Calculated properties

GGA-PBEsol predicts that the (101) face of tetragonal Fe2BaP2 (I4/mmm, tetragonal) (14.5 Å film) (remark: doubtful) has an average nearest-neighbor distance of 2.381 angstrom, a height difference between the highest and lowest nuclei in the film of 13.27 angstrom and a minimum interatomic distance of 2.132 angstrom. GGA-PBE predicts that a (001)-oriented slab of Al3Ru2 (about 7 Å thick, with Co for the outermost Al) has an average nearest-neighbor distance of 2.541 angstrom, a vertical distance between the top and bottom atoms of 5.383 angstrom and a distance from a substituent to the closest unsubstituted atom of the slab of 2.516 angstrom. GGA-PBEsol gives the (11-20) face of rhombohedral Ge2TeSe (R3m, rhombohedral) (8.1 Å film) an average nearest-neighbor distance of 2.653 angstrom, a height difference between the highest and lowest nuclei in the film of 6.497 angstrom and a minimum interatomic distance of 2.560 angstrom. GGA-PBEsol predicts that the (001) face of cubic yttrium dodecaboride (Fm-3m, cubic) (3.7 Å film) has an average nearest-neighbor distance of 1.738 angstrom, a height difference between the highest and lowest nuclei in the film of 2.450 angstrom and a minimum interatomic distance of 1.650 angstrom. r2SCAN+D3(BJ) predicts that a sheet of 2H-PbI2 (P-3m1) (1 layer) has an average nearest-neighbor distance of 3.246 angstrom, a vertical distance between the top and bottom atoms of 3.765 angstrom and a unit-cell edge length a of 4.581 angstrom. PBE+D3(BJ) gives a free-standing 2D crystal of orthorhombic antimony selenide (Pnma, orthorhombic) (1 layer) an average nearest-neighbor distance of 2.719 angstrom, a vertical distance between the top and bottom atoms of 6.298 angstrom, a unit-cell edge length a of 3.992 angstrom and a b-axis lattice constant of 9.645 angstrom. PBE+D3(BJ) predicts that a sheet of In3GaTe2Se2 (Cm) (1 layer) has an average nearest-neighbor distance of 2.654 angstrom, a vertical distance between the top and bottom atoms of 5.627 angstrom, a unit-cell edge length a of 4.090 angstrom and a b-axis lattice constant of 7.081 angstrom. GGA-PBE predicts that a (110)-oriented slab of tin dioxide (about 7 Å thick, with Hf for the outermost Sn) has an average nearest-neighbor distance of 1.996 angstrom, a vertical distance between the top and bottom atoms of 5.973 angstrom and a distance from a substituent to the closest unsubstituted atom of the slab of 1.940 angstrom. GGA-PBEsol predicts that the (100) face of khatyrkite (CuAl2) (12.0 Å film) has an average nearest-neighbor distance of 2.490 angstrom, a height difference between the highest and lowest nuclei in the film of 10.55 angstrom and a minimum interatomic distance of 2.413 angstrom. GGA-PBEsol predicts that the (001) surface of rock-salt InN (Fm-3m) (11.6 Å film) has an average nearest-neighbor distance of 2.305 angstrom, a height difference between the highest and lowest nuclei in the film of 9.259 angstrom and a minimum interatomic distance of 2.298 angstrom. GGA-PBEsol gives the (100) face of orthorhombic titanium orthosilicate (Cmmm, orthorhombic) (12.5 Å film) an average nearest-neighbor distance of 1.781 angstrom, a height difference between the highest and lowest nuclei in the film of 12.05 angstrom and a minimum interatomic distance of 1.679 angstrom. GGA-PBE gives the (101) face of ThCr2Si2-type Co2BaAs2 (7.6 Å film) an average nearest-neighbor distance of 2.480 angstrom, a height difference between the highest and lowest nuclei in the film of 6.298 angstrom and a minimum interatomic distance of 2.237 angstrom.